MACE-MPA-0 (machine-learned potential) predicts that Mg2 Ru2 Sn1 (100) (space group P4/mbm, no. 127) (slab thickness = 13.2 Å) has a γ_surf of 1.30 J/m2.
PET-OMat-S (machine-learned potential) gives Zn substituting for Mg (10-fold site) in BaMg9Al3 (space group C2/m) (1 in 36) a ΔE_sub of -0.26 eV.
r2SCAN predicts that Ni4 P2 Ta1 (001) (space group P4₂/mnm, no. 136) (slab thickness = 5.2 Å) has a work function of 4.76 eV.
HSE06 predicts that a neutral Ti-on-Ge antisite (Ti(Ge)) in Ge3 Ta2 Ti3 (space group P6₃/mcm, no. 193) (32-atom cell, μi = μi(pure element)) (remark: doubtful: it includes the strain energy of another functional's geometry) has a defect formation enthalpy ΔHf of 2.25 eV.
WC gives Ba2 Ga1 In1 O5 (space group Cm, no. 8) a calculated band gap Eg of 1.86 eV.
r2SCAN gives Ag2 Ca1 Ga1 (100) (space group Pnma, no. 62) (slab thickness = 7.7 Å) (remark: doubtful) an electronic DOS in a window of about ±0.2 eV centered on the Fermi energy of 0.455 states/eV per atom.
r2SCAN gives Ca1 Nb1 O6 V1 (space group Cm, no. 8) (remark: doubtful) an electron band mass of 2.54 m₀.
HSE06 gives disodium cyanamide (100) (space group C2/m, no. 12) (slab thickness = 11.8 Å) a calculated band gap Eg of 3.36 eV.
PBEsol gives a Sr atom occupying a Ba lattice site (Sr(Ba)) in barium manganese arsenide (space group I4/mmm, no. 139) (1 out of 5) an electronic DOS in a window of about ±0.4 eV centered on the Fermi energy of 0.460 states/eV per atom, a net spin magnetic moment per cell of 0.000 μ_B and a largest local magnetic moment (spin contribution) of 3.219 μ_B.
r²SCAN+rVV10 predicts that NbNiB2 (space group Pnma) has an atomic volume of 9.5 Å^3/atom.
r2SCAN gives a neutral Ca-on-Ba antisite (Ca(Ba)) in Ba1 Bi1 Ca1 Cu1 O5 (space group P4mm, no. 99) (cell size N_atoms = 36) an average outward displacement of the defect's nearest neighbors of -0.083 Å and a max. displacement of host atoms of 0.147 Å.
MS-PBEl gives a neutral missing As atom (v(As)) (next to 3 Al and 1 Ga) in Al2 As3 Ga3 P2 (space group Cm, no. 8) (cell size N_atoms = 30) a net spin magnetic moment per cell of 1 μ_B and a largest local magnetic moment (spin contribution) of 0.141 μ_B.